DFT results

ordered Hf$_{0.5}$Zr$_{0.5}$O$_2$ in #7, (001)-plane biaxial strain: -1.5%
functional: DFT-PBEsol
hole mass (harmonic mean over directions): 2.117 m_e
energy relative to the unstrained cell: 7.878 meV/atom
mean in-plane stress, positive in tension: -7.411 GPa

cesium silver antimony chloride double perovskite in #225, [110]–[001] shear strain: +3.6%
functional: BLYP
remark: doubtful
hole mass (harmonic mean over directions): 0.493 m_e

Sb$_8$Se$_6$Te$_5$S, freestanding sheet, ε$_{biax}$ = +3% in plane
functional: DFT (LDA)
hole mass (harmonic mean over directions): 0.276 m_e
energy relative to the unstrained cell: 9.259 meV/atom
mean in-plane stress, positive in tension: 2.137 N/m

Mg$_2$PBr in #187, [1$\bar{1}$00]–[11$\bar{2}$0] shear strain: +4.5%
functional: DFT-PBE
remark: doubtful
hole mass (harmonic mean over directions): 0.667 m_e

TiGeSiO$_6$ in #3, -3.6% [001] uniaxial strain
functional: DFT-PBEsol
hole mass (harmonic mean over directions): 2.328 m_e
energy relative to the unstrained cell: 5.091 meV/atom
uniaxial stress, positive in tension: -2.537 GPa

YInGa$_4$Al$_2$N$_8$ in #6, -2.4% [100] uniaxial strain
functional: DFT-PBEsol
hole mass (harmonic mean over directions): 0.936 m_e
energy relative to the unstrained cell: 4.855 meV/atom
uniaxial stress, positive in tension: -5.095 GPa

indium monoselenide, freestanding sheet, ε$_{biax}$ = -0.75% in plane
functional: MS2
hole mass (harmonic mean over directions): 4.172 m_e

ordered Mg$_{0.5}$Zn$_{0.5}$O in #59, +3.6% [001] uniaxial strain
functional: DFT-r2SCAN
hole mass (harmonic mean over directions): 1.345 m_e
energy relative to the unstrained cell: 9.316 meV/atom
uniaxial stress, positive in tension: 8.557 GPa

Ge$_2$In$_2$O$_5$ in #164
functional: DFT-r2SCAN
hole mass (harmonic mean over directions): 1.239 m_e

TiSi$_3$O$_8$ in #42
functional: DFT-PBE
hole mass (harmonic mean over directions): 1.576 m_e

Zr$_4$N$_4$SO in #8
functional: SCAN
hole mass (harmonic mean over directions): 0.783 m_e

strontium aluminum niobate in #123
functional: PW91
hole mass (harmonic mean over directions): 1.255 m_e